DFT results

ordered Mg0.5Zn0.5O (Pmmn), ε_biax = +1% in the (100) plane by DFT (r2SCAN) -> mean atomic volume 9.6 Å³/atom
Zn2SnSiSbAs3 (P1) by hybrid DFT (HSE06) -> calculated E_g (direct) 1.020 eV, m_h* (harmonic average over directions) 0.141 m₀
RbCN (Pmmn) by DFT-PBEsol -> m_e* 1.16 m₀
Zr2VFe3 (R-3m), under 16 GPa by DFT (r2SCAN) (remark: doubtful) -> net spin moment 0.58 μB/atom
Ti4Ni4In2SbP (I-4) by hybrid DFT (HSE06) -> calculated density 6.957 g/cm^3, mean NN distance 2.422 Å, unit cell dimension a 5.779 Å, lattice constant c 11.56 Å, average P-site bond length (4 nearest neighbors) 2.328 Å
TiCr5 (C2/m) by DFT-PBEsol -> lowest Γ-point phonon frequency excluding acoustic modes (imaginary reported as negative) 214.8 cm^-1
Rh4GaAlSn2 (Pmmm) by DFT (LDA) (remark: doubtful: it includes the strain energy of another functional's geometry) -> formation energy from the elements -0.55 eV/atom
Cs2Rb2AuI2Br (Cmmm) by DFT-PBEsol -> m_e* 0.72 m₀